formula  system  method  remark  isotropic hf interaction constant a of ⁶⁹Ga [MHz]  axial hyperfine coupling constant b of ⁶⁹Ga (with A∥ = a + 2b) [MHz]
wurtzite gallium nitride  pair made of beryllium incorporated on the gallium sublattice and zinc incorporated on the gallium sublattice, charge -1, spin 1/2, about C1 symmetry, nucleus: Ga with 4 N at 1.94 to 1.97 Å, 3.45 Å from the atom with the most spin  PBEsol on HSE06 geometries  the isotropic part lacks core polarization  -19.4  0.56